Crystal  Space group  Functional  Atomic volume [Å³/atom]
BiMgGaS4  Imma  r2SCAN  22.3
Sc2ZrNi9  P6_3/mmc  r2SCAN  12.9